Crystal, Symmetry, Method, Result
KFeRhS3, "P2_1/m, No. 11", r2SCAN, average K Bader charge 0.83 e; average Fe Bader charge 0.91 e; average Rh Bader charge 0.58 e; average S Bader charge -0.77 e
C7H3KN2O6, "C2/c, No. 15", r2SCAN+rVV10, modulus of rigidity (G) 4.7 GPa; Young modulus 12.9 GPa; Poisson ratio (ν) 0.38; density ρ 1.92 g cm⁻³; inverse volume compressibility 15.9 GPa; universal elastic anisotropy index 15